Simulation summary

vanadium(IV) oxide(M1) was studied in r2SCAN+U, where its one-dimensional rms displacement of V atoms at 0 K equals 0.040 angstrom and its one-dimensional rms displacement of O atoms at 0 K equals 0.054 angstrom.

MnS2Se2V2 (C2/m) was studied in r2SCAN, where its one-dimensional rms displacement of Mn atoms at 0 K equals 0.051 angstrom, its one-dimensional rms displacement of V atoms at 0 K equals 0.043 angstrom, its one-dimensional rms displacement of Se atoms at 0 K equals 0.039 angstrom and its one-dimensional rms displacement of S atoms at 0 K equals 0.049 angstrom.

Within r2SCAN, MAX-phase CGaMo2 is found to have a one-dimensional rms displacement of Mo atoms at 0 K of 0.033 angstrom, a one-dimensional rms displacement of Ga atoms at 0 K of 0.043 angstrom and a one-dimensional rms displacement of C atoms at 0 K of 0.053 angstrom.

B2CS (I-42d) was studied in r2SCAN, where its one-dimensional rms displacement of B atoms at 0 K equals 0.051 angstrom, its one-dimensional rms displacement of C atoms at 0 K equals 0.046 angstrom and its one-dimensional rms displacement of S atoms at 0 K equals 0.038 angstrom.

AlB2GaO6 (R-3) was studied in r2SCAN, where its one-dimensional rms displacement of Ga atoms at 0 K equals 0.035 angstrom, its one-dimensional rms displacement of Al atoms at 0 K equals 0.042 angstrom, its one-dimensional rms displacement of B atoms at 0 K equals 0.049 angstrom and its one-dimensional rms displacement of O atoms at 0 K equals 0.049 angstrom.

Within r2SCAN, η-Ni2OTi4 is found to have a one-dimensional rms displacement of Ti atoms at 0 K of 0.041 angstrom, a one-dimensional rms displacement of Ni atoms at 0 K of 0.042 angstrom and a one-dimensional rms displacement of O atoms at 0 K of 0.051 angstrom.

Within r2SCAN, Ag2CuTaS4 (Pmn21) is found to have a one-dimensional rms displacement of Ag atoms at 0 K of 0.057 angstrom, a one-dimensional rms displacement of Cu atoms at 0 K of 0.057 angstrom, a one-dimensional rms displacement of Ta atoms at 0 K of 0.035 angstrom and a one-dimensional rms displacement of S atoms at 0 K of 0.055 angstrom.

As2FeO6 (C2/m) was studied in r2SCAN+U, where its one-dimensional rms displacement of Fe atoms at 0 K equals 0.042 angstrom, its one-dimensional rms displacement of As atoms at 0 K equals 0.032 angstrom and its one-dimensional rms displacement of O atoms at 0 K equals 0.050 angstrom.

Within r2SCAN, AuInLa (P-62m) is found to have a one-dimensional rms displacement of La atoms at 0 K of 0.037 angstrom, a one-dimensional rms displacement of Au atoms at 0 K of 0.036 angstrom and a one-dimensional rms displacement of In atoms at 0 K of 0.040 angstrom.

P2S6Th (P4_2/m) was studied in r2SCAN+rVV10, where its one-dimensional rms displacement of Th atoms at 0 K equals 0.034 angstrom, its one-dimensional rms displacement of P atoms at 0 K equals 0.049 angstrom and its one-dimensional rms displacement of S atoms at 0 K equals 0.059 angstrom.

Within r2SCAN+rVV10, MgAl2Se4 (R-3m) is found to have a one-dimensional rms displacement of Mg atoms at 0 K of 0.061 angstrom, a one-dimensional rms displacement of Al atoms at 0 K of 0.053 angstrom and a one-dimensional rms displacement of Se atoms at 0 K of 0.044 angstrom.

Within r2SCAN, tricalcium tellurate (R-3) is found to have a one-dimensional rms displacement of Ca atoms at 0 K of 0.045 angstrom, a one-dimensional rms displacement of Te atoms at 0 K of 0.029 angstrom and a one-dimensional rms displacement of O atoms at 0 K of 0.056 angstrom.

Within r2SCAN, SrCo2Ge2 (I4/mmm) is found to have a one-dimensional rms displacement of Sr atoms at 0 K of 0.041 angstrom, a one-dimensional rms displacement of Co atoms at 0 K of 0.042 angstrom and a one-dimensional rms displacement of Ge atoms at 0 K of 0.041 angstrom.

Within r2SCAN+rVV10, olivine-type Mn2Se4Sn is found to have a one-dimensional rms displacement of Mn atoms at 0 K of 0.055 angstrom, a one-dimensional rms displacement of Sn atoms at 0 K of 0.040 angstrom and a one-dimensional rms displacement of Se atoms at 0 K of 0.045 angstrom.

Within r2SCAN+rVV10, S4SeTe2Y4 (C2/m) is found to have a one-dimensional rms displacement of Y atoms at 0 K of 0.040 angstrom, a one-dimensional rms displacement of Te atoms at 0 K of 0.041 angstrom, a one-dimensional rms displacement of Se atoms at 0 K of 0.052 angstrom and a one-dimensional rms displacement of S atoms at 0 K of 0.050 angstrom.

Ca4MgTe5 (R-3m) was studied in r2SCAN+rVV10, where its one-dimensional rms displacement of Ca atoms at 0 K equals 0.054 angstrom, its one-dimensional rms displacement of Mg atoms at 0 K equals 0.069 angstrom and its one-dimensional rms displacement of Te atoms at 0 K equals 0.040 angstrom.

Within r2SCAN, NiAs-type CoSb (P63/mmc) is found to have a one-dimensional rms displacement of Co atoms at 0 K of 0.041 angstrom and a one-dimensional rms displacement of Sb atoms at 0 K of 0.034 angstrom.

Within r2SCAN+rVV10, orthorhombic silicon(IV) sulfide (Ibam) is found to have a one-dimensional rms displacement of Si atoms at 0 K of 0.056 angstrom and a one-dimensional rms displacement of S atoms at 0 K of 0.063 angstrom.

Within r2SCAN, Be22Tc (Fd-3m) is found to have a one-dimensional rms displacement of Tc atoms at 0 K of 0.029 angstrom and a one-dimensional rms displacement of Be atoms at 0 K of 0.064 angstrom.

Ba(OH)Cl (Pnma) was studied in r2SCAN, where its one-dimensional rms displacement of Ba atoms at 0 K equals 0.041 angstrom, its one-dimensional rms displacement of O atoms at 0 K equals 0.070 angstrom, its one-dimensional rms displacement of H atoms at 0 K equals 0.142 angstrom and its one-dimensional rms displacement of Cl atoms at 0 K equals 0.062 angstrom.

CoO6RuSr3 (C2/c) was studied in r2SCAN+U, where its one-dimensional rms displacement of Sr atoms at 0 K equals 0.038 angstrom, its one-dimensional rms displacement of Co atoms at 0 K equals 0.044 angstrom, its one-dimensional rms displacement of Ru atoms at 0 K equals 0.030 angstrom and its one-dimensional rms displacement of O atoms at 0 K equals 0.058 angstrom.

lanthanum hydride oxide (P4/nmm) was studied in r2SCAN, where its one-dimensional rms displacement of La atoms at 0 K equals 0.032 angstrom, its one-dimensional rms displacement of O atoms at 0 K equals 0.060 angstrom and its one-dimensional rms displacement of H atoms at 0 K equals 0.141 angstrom.

margarosanite (Ca2O9PbSi3) was studied in r2SCAN, where its one-dimensional rms displacement of Ca atoms at 0 K equals 0.049 angstrom, its one-dimensional rms displacement of Pb atoms at 0 K equals 0.036 angstrom, its one-dimensional rms displacement of Si atoms at 0 K equals 0.042 angstrom and its one-dimensional rms displacement of O atoms at 0 K equals 0.058 angstrom.

Ba4LiO12Sb3 (Im-3m) was studied in r2SCAN, where its one-dimensional rms displacement of Li atoms at 0 K equals 0.112 angstrom, its one-dimensional rms displacement of Ba atoms at 0 K equals 0.036 angstrom, its one-dimensional rms displacement of Sb atoms at 0 K equals 0.028 angstrom and its one-dimensional rms displacement of O atoms at 0 K equals 0.060 angstrom.

zinc carbodiimide (I-42d) was studied in r2SCAN, where its one-dimensional rms displacement of Zn atoms at 0 K equals 0.046 angstrom, its one-dimensional rms displacement of C atoms at 0 K equals 0.059 angstrom and its one-dimensional rms displacement of N atoms at 0 K equals 0.064 angstrom.

Within r2SCAN, O3TiTl2 (Pnma) is found to have a one-dimensional rms displacement of Tl atoms at 0 K of 0.042 angstrom, a one-dimensional rms displacement of Ti atoms at 0 K of 0.041 angstrom and a one-dimensional rms displacement of O atoms at 0 K of 0.066 angstrom.

F5Pd (C2/c) was studied in r2SCAN+rVV10, where its one-dimensional rms displacement of Pd atoms at 0 K equals 0.037 angstrom and its one-dimensional rms displacement of F atoms at 0 K equals 0.067 angstrom.

Within r2SCAN, W5Si3 (I4/mcm) is found to have a one-dimensional rms displacement of W atoms at 0 K of 0.027 angstrom and a one-dimensional rms displacement of Si atoms at 0 K of 0.044 angstrom.

Within r2SCAN+rVV10, Ba4Br6O (P6_3mc) is found to have a one-dimensional rms displacement of Ba atoms at 0 K of 0.042 angstrom, a one-dimensional rms displacement of O atoms at 0 K of 0.063 angstrom and a one-dimensional rms displacement of Br atoms at 0 K of 0.053 angstrom.

Within r2SCAN, boron monophosphide (R-3m) is found to have a one-dimensional rms displacement of B atoms at 0 K of 0.052 angstrom and a one-dimensional rms displacement of P atoms at 0 K of 0.040 angstrom.

Within r2SCAN, aluminium sulphide (R-3c) is found to have a one-dimensional rms displacement of Al atoms at 0 K of 0.051 angstrom and a one-dimensional rms displacement of S atoms at 0 K of 0.047 angstrom.

Within r2SCAN, La6MnS14Sn2 (P3) is found to have a one-dimensional rms displacement of La atoms at 0 K of 0.038 angstrom, a one-dimensional rms displacement of Mn atoms at 0 K of 0.052 angstrom, a one-dimensional rms displacement of Sn atoms at 0 K of 0.038 angstrom and a one-dimensional rms displacement of S atoms at 0 K of 0.054 angstrom.